Simulation summary

## SnWO5 in Cc, at 2 GPa
DFT-PBEsol results
remark: doubtful
conduction-band effective mass: 1.30 m₀

## Pb3Ga5 in C222
DFT (LDA) results
calculated energy gap: 0.00 eV